Calculations on Al10Ru2Y [Cmcm] with r²SCAN yield a L* (CIELAB colour) of 81, a CIELAB a* of 0.00, a CIELAB b* of 2 and a CIELAB chroma C* of 2.
With r²SCAN, we obtain for Y3La2S4 [C2/m] a L* (CIELAB colour) of 75, a CIELAB a* of 9, a CIELAB b* of 16 and a CIELAB chroma C* of 18.